With RPBE at r²SCAN's lattice, we obtain for the F_O-Vac_O complex in α-quartz silicon(IV) oxide (P3221, no. 154) (C1-symmetric defect with net charge 0) a d(F–Si) at the defect of 1.603 angstrom.
Calculations on the reaction SiMe2(nOct)(NMe2) → C12H28NSi* + H* (by C-H scission; SiMe2(nOct)(NMe2) = (dimethylamino)dimethyl(octyl)silane) on bare Mo(110) surface (1.54 nm² supercell) with optB88-vdW//r²SCAN+rVV10 (remark: not checked against measurements) yield a reaction energy to the adsorbed products relative to the separated reactants (annealed surface) of -2.58 eV.
Calculations on the gas-phase dissociative ionization e⁻ + BMe(OtBu) → BMe + OtBu⁺ (rearranged) + 2 e⁻ with B2GP-PLYP-D3(BJ)//ωB97X-D3(BJ) (remark: not checked against measurements) yield a 0 K thermochemical threshold energy of 10.67 eV.
With r²SCAN+rVV10, we obtain for the band of the wag of CH2 bonded to C and Zn (mixed with the rock of CH3 bonded to C; one mode per cell) at the reacting site after the step O-H* + ZnEt2 → O-ZnEt* + C2H6 on hydroxylated monoclinic HfO2(-111) with terminal and bridging OH densities of 2.3 and 2.3 nm⁻² respectively (cell area 1.3 nm²) (remark: the product may have lower forms) a contribution of the assigned motion to the band of 51 %.
Calculations on the C-C pair (interstitial C) in Ru (P63/mmc) (96-site supercell) with PBEsol on rescaled r²SCAN geometries (remark: not checked against measurements; may not be converged with the cell's size; may not be converged with the k-mesh) yield a binding energy (most stable structure identified, positive for attraction and negative for repulsion) of 0.027 eV.
Calculations on an ordered alloy with carbon at a site fraction x = 1/8 on the nitrogen sublattice of AlN (aluminium nitride) (P63mc, no. 186) (wurtzite structure, neutral Al8N7C cell of symmetry Cm, in tension along [0001], other stresses relaxed) with GGA-PBEsol (remark: the cell distorts with no load, and only one orientation of that was followed) yield a Cauchy stress at 15% tensile strain of 38.9 GPa and a Cauchy stress at 17.5% tensile strain of 37.9 GPa.
With r²SCAN, we obtain for an O atom (neighbours Ga at 1.85 Å (which has 4 O), Zn at 1.98 Å (4 O), Zn at 2.00 Å (4 O), Zn at 2.29 Å (4 O); 2.15 Å from the defect) at an O vacancy (charge +2; the missing O was bonded to 1 Ga and 2 Zn; nearest metals Zn at 1.9 Å, Zn at 2.0 Å, Ga at 2.2 Å, Zn at 3.3 Å and Ga at 3.5 Å) in InGaZnO4 (amorphous, low density, 5.24 g/cm³) (remark: not checked against measurements; a learned potential made the glass; without the cell's charged background, about 0.2 eV higher per unit of positive charge; with the core hole its sign may differ) an initial-state O 1s binding energy relative to the average for oxygen in the defect-free film of 0.81 eV and an initial-state O 1s core-level shift (CLS) from the same atom's binding energy in the pristine structure of 1.17 eV.
Calculations on gaseous GaH3(thf) (name: trihydrido(tetrahydrofuran)gallium) with binary-encounter-Bethe (BEB) theory on Hartree-Fock orbitals with an ωB97M-V threshold (remark: not checked against measurements) yield a peak electron-impact TICS of 15.1 Å² and a position of the maximum in the electron ionisation cross-section of 78 eV.
Calculations on (1-ethyl-1,4-cyclohexadiene)(ethylbenzene)ruthenium adsorbed on a full inhibitor layer of pyridine (bound by pyridine → C5H4N* + ½ H2; 4.5 per nm²) on clean TiN(100) surface (1.78 nm² supercell) with transition-state theory on r²SCAN+rVV10 (remark: not checked against measurements; its electronic state is in doubt; with estimated vibrations) yield a lg(k_des/s⁻¹), molecular desorption, T = 150 °C of 12.6.
With RPBE//rev-vdW-DF2, we obtain for SiI4/t-WSi2(112) (Si-terminated) (remark: the same calculation in rev-vdW-DF2 missed its lab check; a pose with a barely broken bond is lower; some starts fell apart, so it may be short-lived) an adsorption energy, with more negative values meaning stronger binding of 0.31 eV and a formation energy relative to HI(g), SiH4(g) and H2(g) of -2.01 eV.
Calculations on gaseous TiCl3(NMe2)⁻ (doublet, anion of: trichloro(dimethylamido)titanium) with ωB97X-D3(BJ) yield a center-to-ligand Ti-Cl separation of 2.322 angstrom, a distance between Ti and N of 1.901 angstrom, a smallest angle subtended at titanium by two bonded chlorine atoms of 109 degrees, a largest chlorine–titanium–chlorine bond angle of 114 degrees, a smallest Cl–Ti–N bond angle of 104 degrees and a largest Cl–Ti–N bond angle of 110 degrees.
Calculations on Cu3Al (Pmmn) ((110) top surface, current in that plane and perpendicular to [001], single crystal with fully diffuse surfaces, with the a axis shorter than b) with r²SCAN + a Boltzmann size-effect model (remark: not checked against measurements; its bulk resistivity comes from a calculation that missed its lab check) yield an electrical resistivity as a 5 nm thin film at 295 K of 12.8 uOhm cm, an electrical resistivity as a 10 nm thin film at 295 K of 8.81 uOhm cm and an electrical resistivity as a 20 nm thin film at 295 K of 6.62 uOhm cm.